First-principles data

HfNiPdIn [F-43m] was studied in DFT-r2SCAN (remark: metallic, and in good metals electrons carry most of the heat), where its bulk over shear modulus equals 3.41, its longitudinal sound speed equals 4.38 km/s, its transverse sound speed equals 2.01 km/s, its mean sound speed equals 2.27 km/s, its Debye temperature equals 265 K and its minimum lattice thermal conductivity equals 0.72 W/(m K). Sr₂Ni₄ZnGe₃ [P4̄m2] was studied in DFT-r2SCAN, where its absorption of a small sphere in water (400 to 700 nm) equals 28 μm²/μm³ and its absorption of a small sphere in water (700 to 1350 nm) equals 6.2 μm²/μm³. Within GW (G0W0 from r²SCAN), Mg2Al2Te2Se3 [P-3m1] is found to have a calculated least direct gap of 3.63 eV, a quasiparticle weight at valence top of 0.78, a quasiparticle weight at conduction bottom of 0.80, a calculated band gap with spin-orbit coupling of 3.09 eV and a calculated least direct gap with spin-orbit coupling of 3.60 eV. Ru₂Ge₃ [P4̄c2] was studied in DFT-HSE06, where its calculated least direct gap equals 0.78 eV and its calculated band gap with spin-orbit coupling equals 0.78 eV. Experiment gives it a band gap of 0.34 eV (high-temperature, thermal gap). SrPbCdO₂Br₂ [Cm] was studied in DFT-r2SCAN, where its distance to the next valence band equals 0.62 eV. Within DFT-r2SCAN, Ba₂ZnSi [P2₁/m] is found to have an energy of formation of -0.34 eV per atom. BaAsTeO6 [P312] was studied in DFT-r2SCAN, where its daylight through a 10 nm film equals 96 %, its width of hyperbolic range equals 0.34 eV and its mean interband ε2 from 800 to 2500 nm equals 0.00. Within DFT-r2SCAN, Ti₄Ga₂CN [P3̄m1] (remark: metallic, and in good metals electrons carry most of the heat) is found to have an electronic thermal conductivity by Wiedemann Franz at 300 K of 22 W/(m K), a bulk over shear modulus of 1.35, a longitudinal sound speed of 7.51 km/s, a transverse sound speed of 4.58 km/s, a mean sound speed of 5.06 km/s, a Debye temperature of 636 K and a minimum lattice thermal conductivity of 1.7 W/(m K).